First-principles data

When Sc<sub>3</sub>Si<sub>5</sub> in contact with Si(111), with segregated Be is calculated with DFT (r2SCAN), the interfacial energy per unit area (γ<sub>int</sub>) is 0.54 J m⁻².
When the hexagonal MnBi(10-10)/antiperovskite Ti<sub>3</sub>AlN(110) interface is calculated with r2SCAN+rVV10, the work of separation W<sub>sep</sub> is 2.77 J m⁻², the shortest interatomic distance across the interface is 2.83 angstrom and the contact potential difference Φ(MnBi) − Φ(Ti<sub>3</sub>AlN) is 0.94 eV.
When the cubic BaZrO<sub>3</sub>(100)/δ-NbN(100) interface is calculated with r2SCAN+rVV10 (remark: it rests on a soft mode; this method missed its lab check), the total (electronic + ionic) out-of-plane dielectric constant of the film is 48.9.
We ran r2SCAN+rVV10 on the tetragonal CuAlSe<sub>2</sub>(110)/cubic SnTe(110) interface and found that its work of separation W<sub>sep</sub> is 0.41 J m⁻², its shortest interatomic distance across the interface is 2.68 angstrom and its interface dipole (ID) is 0.62 eV.
When crystalline NbAlN2 on amorphous Al2O3 with 2 O/nm² between them is calculated with DFT (r2SCAN) (remark: a learned potential made the glass; this method failed its lab check), the effective workfunction Φ<sub>eff</sub> is 3.688 eV.
When HfAl<sub>3</sub> in contact with Cd<sub>2</sub>SeTe(110) is calculated with DFT (r2SCAN), the interfacial energy per unit area (γ<sub>int</sub>) is 0.82 J m⁻².
We ran r2SCAN+rVV10 with HSE06 band edges on orthorhombic Zn<sub>2</sub>SnO<sub>4</sub>(011) [spinel (111)]/chalcopyrite MgGeP<sub>2</sub>(100) and found that its hole barrier from Zn<sub>2</sub>SnO<sub>4</sub> into MgGeP<sub>2</sub> is -1.04 eV and its electron barrier from MgGeP<sub>2</sub> into Zn<sub>2</sub>SnO<sub>4</sub> is -0.31 eV.
We ran DFT (r2SCAN) on the HfO<sub>2</sub>–Pd<sub>3</sub>Tl interface (remark: a learned potential made the glass) and found that its work function of the separated electrode is 4.352 eV and its ideal work of separation with unrelaxed surfaces is 0.716 J m⁻².